amorphous Ge19Sn5Se76 was studied in r²SCAN+rVV10 (remark: a learned potential made the glass), where its mean Born charge (Ge) equals 2.34 e, its mean Born charge (Se) equals -0.77 e and its mean Born charge (Sn) equals 2.82 e. Within r²SCAN+rVV10, amorphous 50Na2O–50B2O3 (mol%) (remark: a learned potential made the glass) is found to have a mean Born charge (B) of 1.84 e, a mean Born charge (Na) of 1.06 e and a mean Born charge (O) of -1.45 e. Within r²SCAN+rVV10, a-Ge49Se40Te11 (remark: a learned potential made the glass) is found to have a mean Born charge (Ge) of 2.17 e, a mean Born charge (Se) of -2.14 e and a mean Born charge (Te) of -1.87 e. Within r²SCAN+rVV10, amorphous Sn51Zn29Zr11In9 oxide (remark: a learned potential made the glass) is found to have a mean Born charge (In) of 3.33 e, a mean Born charge (O) of -2.15 e, a mean Born charge (Sn) of 4.07 e, a mean Born charge (Zn) of 2.23 e and a mean Born charge (Zr) of 5.13 e. amorphous Si73P16B11 oxide was studied in r²SCAN+rVV10 (remark: a learned potential made the glass), where its mean Born charge (B) equals 2.30 e, its mean Born charge (O) equals -1.56 e, its mean Born charge (P) equals 3.35 e and its mean Born charge (Si) equals 3.25 e. Within r²SCAN+rVV10, amorphous 70.9Al2O3-10.9La2O3-18.2SrO (mol%) (remark: a learned potential made the glass) is found to have a mean Born charge (Al) of 2.66 e, a mean Born charge (La) of 3.87 e, a mean Born charge (O) of -1.92 e and a mean Born charge (Sr) of 2.48 e. amorphous 70.1ZnO-14.9Ga2O3-14.9WO3 (mol%) was studied in r²SCAN+rVV10 (remark: a learned potential made the glass), where its mean Born charge (Ga) equals 2.91 e, its mean Born charge (O) equals -1.98 e, its mean Born charge (W) equals 5.04 e and its mean Born charge (Zn) equals 2.19 e. Within r²SCAN+rVV10, amorphous 71SnO2-18.3Ga2O3-10.7WO3 (mol%) (remark: a learned potential made the glass) is found to have a mean Born charge (Ga) of 3.17 e, a mean Born charge (O) of -2.07 e, a mean Born charge (Sn) of 4.15 e and a mean Born charge (W) of 5.72 e. Within r²SCAN+rVV10, amorphous 50SnO2-30SiO2-20GeO2 (mol%) (remark: a learned potential made the glass) is found to have a mean Born charge (Ge) of 3.51 e, a mean Born charge (O) of -1.84 e, a mean Born charge (Si) of 3.41 e and a mean Born charge (Sn) of 3.89 e. Within r²SCAN+rVV10, amorphous 65.9ZrO2-11.7Y2O3-22.3TiO2 (mol%) (remark: a learned potential made the glass) is found to have a mean Born charge (O) of -2.56 e, a mean Born charge (Ti) of 4.75 e, a mean Born charge (Y) of 3.99 e and a mean Born charge (Zr) of 5.17 e. Within r²SCAN+rVV10, amorphous 47.3TiO2-21.2Y2O3-31.5ZrO2 (mol%) (remark: a learned potential made the glass) is found to have a mean Born charge (O) of -2.52 e, a mean Born charge (Ti) of 4.75 e, a mean Born charge (Y) of 3.99 e and a mean Born charge (Zr) of 5.21 e. Within r²SCAN+rVV10, a-Si0.65Ca0.24Al0.11O0.906N0.532 (remark: a learned potential made the glass) is found to have a mean Born charge (Al) of 2.78 e, a mean Born charge (Ca) of 2.42 e, a mean Born charge (N) of -2.22 e, a mean Born charge (O) of -1.91 e and a mean Born charge (Si) of 3.13 e.